First-principles data

| compound | symmetry | system | theory | magnetic moment (per 2-atom cell, at 0% tensile strain) [μB] | magnetic moment (per 2-atom cell, at 1% tensile strain) [μB] | magnetic moment (per 2-atom cell, at 2.5% tensile strain) [μB] | magnetic moment (per 2-atom cell, at 5% tensile strain) [μB] | magnetic moment (per 2-atom cell, at 6.2% tensile strain) [μB] | magnetic moment (per 2-atom cell, at 7.5% tensile strain) [μB] |
|---|---|---|---|---|---|---|---|---|---|
| Co | P6_3/mmc | tensile loading in the [2-1-10] direction, uniaxial stress state | PBEsol | 3.14 | 3.15 | 3.16 | 3.17 | 3.19 | 3.2 |